Simulation summary

compound	space group	system	theory	result	measured
intermetallic K2Li6Pd	#166	-	r2SCAN+rVV10	mass density 1.44 g/cc; crystal binding energy relative to isolated atoms 1.82 eV per atom; electronic DOS g(EF) 0.37 per eV per atom	-
Cu4HgCdS4	C2	-	r²SCAN	mass density 6.09 g/cc; energy relative to the most stable decomposition products 47 meV atom⁻¹; crystal binding energy relative to isolated atoms 3.20 eV per atom	-
cesium rubidium potassium fluoride CsRb2KF4	#123	-	BEEF-vdW	mass density 3.44 g/cc	-
LuZrPd2	Pmmn	-	r²SCAN	mass density 10.00 g/cc; energy relative to the most stable decomposition products 13 meV atom⁻¹; crystal binding energy relative to isolated atoms 5.36 eV per atom; electronic DOS g(EF) 0.56 per eV per atom	-
RbGeBr3	Pc	-	r2SCAN+rVV10	mass density 3.89 g/cc; crystal binding energy relative to isolated atoms 3.05 eV per atom	-
HeZr6Nb4Ge6	P-31m	no spin	r²SCAN	mass density 7.38 g/cc; crystal binding energy relative to isolated atoms 5.47 eV per atom; electronic DOS g(EF) 0.727 per eV per atom	-
vanadyl arsenate (VO(AsO4))	#5	-	r2SCAN+rVV10	mass density 4.26 g/cc; energy relative to the most stable decomposition products 12 meV atom⁻¹; crystal binding energy relative to isolated atoms 5.07 eV per atom	-
ordered AlTe0.5Se0.5	#156	-	rev-vdW-DF2	mass density 3.85 g/cc; energy relative to the most stable decomposition products 28 meV atom⁻¹	-
TiP2O7	P21	-	r2SCAN+rVV10	mass density 2.87 g/cc; energy relative to the most stable decomposition products 12 meV atom⁻¹; crystal binding energy relative to isolated atoms 5.91 eV per atom	TiP2O7 (cubic, Pa-3): density 3.106 g/cm³ (x-ray data)
intermetallic NbGa2	#63	-	r²SCAN	mass density 7.94 g/cc; energy relative to the most stable decomposition products 32 meV atom⁻¹; crystal binding energy relative to isolated atoms 4.38 eV per atom; electronic DOS g(EF) 0.35 per eV per atom	-
intermetallic Ir3Zn	#44	-	r²SCAN	mass density 18.99 g/cc; energy relative to the most stable decomposition products -2 meV atom⁻¹; crystal binding energy relative to isolated atoms 5.83 eV per atom; electronic DOS g(EF) 0.44 per eV per atom	-
intermetallic ZrAgHg2	#123	-	GGA-PBE	mass density 11.74 g/cc; energy relative to the most stable decomposition products 69 meV atom⁻¹; crystal binding energy relative to isolated atoms 2.29 eV per atom; electronic DOS g(EF) 0.61 per eV per atom	-
germanium disulphide (GeS2)	#137	-	r2SCAN+D4	mass density 3.39 g/cc; energy relative to the most stable decomposition products 29 meV atom⁻¹	GeS2 (phase not stated): density 2.9 g/cm³
KLuSnO4	Pmmn	-	r2SCAN+rVV10	mass density 5.66 g/cc; energy relative to the most stable decomposition products 89 meV atom⁻¹; crystal binding energy relative to isolated atoms 5.46 eV per atom	-
intermetallic RhPb2	#140	-	GGA-PBE	mass density 12.52 g/cc; energy relative to the most stable decomposition products -3 meV atom⁻¹; crystal binding energy relative to isolated atoms 3.93 eV per atom; electronic DOS g(EF) 0.57 per eV per atom	-
thallium metaperiodate (TlIO4)	#88	-	r2SCAN+rVV10	mass density 6.17 g/cc; energy relative to the most stable decomposition products 167 meV atom⁻¹; crystal binding energy relative to isolated atoms 2.94 eV per atom	-
magnesium cobalt arsenide MgCoAs	#62	-	GGA-PBEsol	mass density 6.12 g/cc; electronic DOS g(EF) 0.65 per eV per atom	-
TaReO6	P-1	no spin	r2SCAN+rVV10	mass density 7.48 g/cc; crystal binding energy relative to isolated atoms 6.47 eV per atom	-
YIr2B2C	I4/mmm	-	r²SCAN	mass density 11.22 g/cc; energy relative to the most stable decomposition products 61 meV atom⁻¹; crystal binding energy relative to isolated atoms 7.03 eV per atom; electronic DOS g(EF) 0.31 per eV per atom	-
zirconium iridium boride ZrIr3B4	#176	-	r²SCAN	mass density 13.44 g/cc; energy relative to the most stable decomposition products 4 meV atom⁻¹; crystal binding energy relative to isolated atoms 7.05 eV per atom; electronic DOS g(EF) 0.32 per eV per atom	-
indium antimonate (InSbO4)	#13	-	r2SCAN+rVV10	mass density 6.95 g/cc; crystal binding energy relative to isolated atoms 4.59 eV per atom	InSbO4 (tetragonal, P42/mnm): density 6.89 g/cm³ (calculated from lattice parameters)
intermetallic Th3Sn	#223	-	GGA-PBE	mass density 10.76 g/cc; energy relative to the most stable decomposition products 202 meV atom⁻¹; crystal binding energy relative to isolated atoms 5.64 eV per atom; electronic DOS g(EF) 2.27 per eV per atom	-
InTe2	R-3m	-	r2SCAN+rVV10	mass density 5.68 g/cc; energy relative to the most stable decomposition products 199 meV atom⁻¹; crystal binding energy relative to isolated atoms 2.70 eV per atom; electronic DOS g(EF) 0.36 per eV per atom	-
orthorhombic lanthanum gallium oxide	#62	-	r²SCAN	mass density 7.21 g/cc; energy relative to the most stable decomposition products -16 meV atom⁻¹; crystal binding energy relative to isolated atoms 6.02 eV per atom	density 7.208 g/cm³ (perovskite, from unit-cell volume)